Nb1 Re1 S1 Te3 (P3m1) / LDA (VWN) / DOS within ~0.2 eV of EF 0.977 states/eV per atom
YHf2Al4 (I4/mmm), +0.8% biaxial strain in the (001) plane / GGA-PBEsol / DOS within ~0.2 eV of EF 0.837 states/eV per atom / strain energy 1.559 meV atom⁻¹ / mean biaxial stress (tension positive) 1.561 GPa
Al7 Ca1 Ir2 (I4/mmm) / r²SCAN / DOS within ~0.2 eV of EF 0.467 states/eV per atom / G_VRH 53.56 GPa / modulus of elasticity (Hill average) 136.2 GPa / single-crystal elastic constant C11 183.5 GPa / single-crystal elastic constant C12 45.84 GPa / single-crystal elastic constant C13 71.14 GPa
Fe7 Mn1 (Fm3̄m) / GGA-PBEsol (remark: doubtful) / DOS within ~0.2 eV of EF 1.148 states/eV per atom / DOS spin polarization near EF -24.95 % / G_VRH 139.0 GPa / modulus of elasticity (Hill average) 347.9 GPa / single-crystal elastic constant C11 321.8 GPa / single-crystal elastic constant C12 188.7 GPa
Al3 Pt1 Y4 (Pmm2), -3% biaxial strain in the (010) plane / r²SCAN / DOS within ~0.2 eV of EF 0.727 states/eV per atom / strain energy 16.78 meV atom⁻¹ / mean biaxial stress (tension positive) -3.976 GPa
Cd3 Pt1 (I4/mmm) / BLYP / DOS within ~0.2 eV of EF 0.322 states/eV per atom / mean carrier speed at the Fermi energy 10.19 10⁵ m/s
Hf2 Se3 Te3 Zr1 (P3m1), on the lattice of Hf2TiSe3Te3 / HSE06+D3(BJ) / DOS within ~0.2 eV of EF 0.129 states/eV per atom
Al1 Ce1 (Cmcm) / optB88-vdW+SOC / DOS within ~0.2 eV of EF 2.313 states/eV per atom
cubic perovskite SrTaO3 (Pm-3m), +3% biaxial strain in the (110) plane / r²SCAN / DOS within ~0.2 eV of EF 0.240 states/eV per atom / strain energy 20.85 meV atom⁻¹ / mean biaxial stress (tension positive) 8.394 GPa
Pd4 Rh1 Sc5 (P4/mmm), -2% biaxial strain in the (100) plane / r²SCAN / DOS within ~0.2 eV of EF 0.567 states/eV per atom / mean biaxial stress (tension positive) -3.297 GPa
MoPdNi2Ge2 (P4mm), +1.8% shear strain between [110] and [001] / rMS-RPBEl / DOS within ~0.2 eV of EF 0.826 states/eV per atom
Pd1 Rh1 Ti6 (Pm3̄), on the lattice of V6RhPd / r²SCAN (remark: doubtful: the average over energy may be far from the value at the Fermi level itself, and can even change the other way) / DOS within ~0.2 eV of EF 1.169 states/eV per atom
Sc4CoAg3 (P4/mmm), +2.4% uniaxial strain along [001] / AM05 / DOS within ~0.2 eV of EF 0.918 states/eV per atom / largest single-site spin moment (m_max) 0.000 Bohr magnetons
Cr2 Rh1 Ta3 (P4/mmm), on the lattice of Ta3Mo2Rh / r²SCAN / DOS within ~0.2 eV of EF 0.707 states/eV per atom
B4 Co2 Mn1 (Immm) / GGA-PBEsol / DOS within ~0.2 eV of EF 0.404 states/eV per atom / DOS spin polarization near EF 40.58 % / largest single-site spin moment (m_max) 1.475 Bohr magnetons / magnetocrystalline anisotropy energy (MAE, easy axis positive) 0.004 meV atom⁻¹ / E_MCA/V (easy axis positive) 0.093 MJ/m³ / μ_orb of the most magnetic element -0.019 Bohr magnetons
ZnAl2B6 (P6/mmm), on the lattice of MgAl2B6 / AM05 / DOS within ~0.2 eV of EF 0.106 states/eV per atom
L12 TiPd₃, -2.4% uniaxial strain along [111] / HSE06 / DOS within ~0.2 eV of EF 0.251 states/eV per atom / mean carrier speed at the Fermi energy 3.959 10⁵ m/s / strain energy 8.482 meV atom⁻¹ / σ (uniaxial, tension positive) -7.421 GPa
Ag2Li2MoO4 (C2/m), on the lattice of Na2Li2MoO4 / HSE06 / DOS within ~0.2 eV of EF 0.084 states/eV per atom / DOS spin polarization near EF 13.89 % / largest single-site spin moment (m_max) 0.594 Bohr magnetons
Au1 Cu2 In2 Ni1 Zr2 (P4̄m2) / r²SCAN / DOS within ~0.2 eV of EF 0.222 states/eV per atom
BaRu2GeP (I4mm) / r²SCAN / DOS within ~0.2 eV of EF 0.428 states/eV per atom / G_VRH 47.84 GPa / modulus of elasticity (Hill average) 119.2 GPa / single-crystal elastic constant C11 175.2 GPa / single-crystal elastic constant C12 76.96 GPa / single-crystal elastic constant C13 53.14 GPa
Ag2 Au1 Bi1 Sn1 (P3m1), on the lattice of AuIn2SnBi / r²SCAN / DOS within ~0.2 eV of EF 0.437 states/eV per atom
Ba2 La1 O6 Rh1 (C2/m) / BEEF-vdW / DOS within ~0.2 eV of EF 0.416 states/eV per atom / DOS spin polarization near EF -98.17 % / largest single-site spin moment (m_max) 1.100 Bohr magnetons
FeNiCu2 (P4mm) / HSE06 / DOS within ~0.2 eV of EF 0.293 states/eV per atom / DOS spin polarization near EF -26.15 % / largest single-site spin moment (m_max) 3.065 Bohr magnetons
Au1 Sc1 Sn1 (P6₃/mmc) / HSE06 / DOS within ~0.2 eV of EF 0.316 states/eV per atom